Computed values

We ran WC on GaAlSe3 (Cc) (remark: doubtful: it includes the strain energy of another functional's geometry) and found that its ΔHf is -0.70 eV/atom.